Calculations on Sr4HgCdGe2 [R-3m] (-1% biaxial strain in the (11-20) plane) with PBEsol yield a lattice constant c of 26.49 Å, a density of 5.917 g/cm3, an avg. NN distance r_NN of 3.301 Å, a shortest bond length from Ge to its first coordination sphere of 3.295 Å, a longest Ge–X distance (X = first-shell neighbor) of 3.364 Å and an ε_⊥ (normal to the (11-20) plane) of 0.534 %.
With LDA, we obtain for orthorhombic NiPtGe2 [Pmc2_1] a density of 11.60 g/cm3, an avg. NN distance r_NN of 2.373 Å, a lattice parameter a of 3.531 Å, a b lattice parameter of 5.928 Å, a lattice constant c of 5.461 Å and an average of the 10 shortest interatomic distances from the Pt site of 2.675 Å.
Calculations on WTi3Si4 [Pmm2] (-4.5% uniaxial strain along [001]) with PBE yield a longest Ti–X distance (X = first-shell neighbor) of 3.110 Å and a strain averaged over the two transverse directions of 1.679 %.
Calculations on monoclinic NiCoGeSi [P2_1] (+1% [010] uniaxial strain) with PBEsol yield a longest Ge–X distance (X = first-shell neighbor) of 2.838 Å and a strain averaged over the two transverse directions of -0.334 %.
With PBE+D3(BJ), we obtain for monoclinic ordered W0.5Mo0.5S0.75Se1.25 [Pm] (ε_biax = -1.2% in the (001) plane) a directional harmonic mean hole mass ⟨1/m_h*⟩⁻¹ of 0.934 m0, an energy difference ΔE with respect to the unstrained lattice of 4.409 meV/atom and an average in-plane stress (tensile positive) of -3.076 GPa.
Calculations on monoclinic HfSi4Ge5 [Cm] with PBE yield a ΔH_f of 0.17 eV/atom.
With PBEsol, we obtain for tetragonal CuAgSc2 [P4mm] a DOS near E_F (about ±0.2 eV) of 1.311 states/eV per atom and a mean Fermi velocity ⟨v_F⟩ of 1.682 10⁵ m/s.
Calculations on trigonal Ga3PAs2 [P3m1] (-3% [1-100] uniaxial strain, lateral dimensions fixed) with optB88-vdW (remark: doubtful) yield a m_e* of 0.29 m0.
With PBE, we obtain for trigonal ordered Ga0.5Al0.5N [P3m1] (under biaxial strain of +2.25% in the (0001) plane, other dimensions fixed) (remark: without LO-TO splitting) a highest-frequency Γ mode without LO–TO splitting of 657 cm-1.
With PBE, we obtain for hexagonal NiPd [P-6m2] (opposite spins on successive (10-10) layers) (remark: doubtful) a DOS near E_F (about ±0.4 eV) of 1.958 states/eV per atom.
With HSE06@PBE, we obtain for tetragonal HfSiO4 (hafnium silicate) [I4_1md] (pressure: 10 GPa) a theoretical band gap of 5.39 eV. Experiment gives HfSiO4 (amorphous) at ambient pressure a band gap of 6.0 eV.
Calculations on rhombohedral CrZrCSi [R3m] (pressure: 6 GPa) with PET-OMat-S (machine-learned potential) yield a volume of 13.0 Å3/atom.